crystal & space group & system & method & remark & result & lab value \\
\hline
PdNiGeSi & Pmm2 & (110) surface, 7.0 Å film & r²SCAN & doubtful: it includes the strain energy of another functional's geometry & surface formation energy 0.8 J/m² & - \\
Cu$_{2}$SeBr(11$\bar{2}$0) & R3m & 7.7 Å film & PBEsol & - & mean distance to the closest neighbouring atom 2.298 Å; film thickness (nucleus to nucleus) 6.131 Å; minimum distance between any two atoms 2.265 Å & - \\
Nb$_{2}$CN(11$\bar{2}$0) & P3m1 & 6.5 Å film & PBEsol & - & D(E) averaged from about 0.2 eV below to about 0.2 eV above E$_{F}$ 0.561 states/eV per atom & - \\
SeS & P2 & Sb at the S position (next to 1 S and 1 Se), 16.7% Sb & PBE+D3(BJ) & - & cell parameter a 4.932 Å; cell length b 4.092 Å; unit-cell edge length c 7.089 Å; average distance from the dopant site to its 2 nearest neighbors 2.608 Å; per-atom volume change ΔV/V$_{0}$ -1.333 % & - \\
TiCoNiAl & P4mm & (110) surface, 6.2 Å film & PBEsol & - & surface formation energy 1.8 J/m² & - \\
Cs$_{2}$O(11$\bar{2}$0) & R$\bar{3}$m & 10.7 Å film & HSE06@PBE & - & calculated electronic band gap 1.8 eV & bulk Cs2O (R-3m): band gap = 2.0 eV (approximate) \\
MnCdCl$_{4}$ & P2/m & atomically thin sheet, 2 layers & rev-vdW-DF2 & - & ionization potential 6.6 eV & - \\
antiperovskite Ti3InC & Pm-3m & - & WC & - & D(E) averaged from about 0.4 eV below to about 0.4 eV above E$_{F}$ 0.715 states/eV per atom & - \\